DFT results

Compound & System & Method & Remark & Surface energy referenced to the bulk and molecular H2 [J m-2] \\
\hline
Ge-I (001) surface & 7.2 Å thick hydrogen-passivated film & DFT-LDA & doubtful: it includes the strain energy of another functional's geometry & 0.366 \\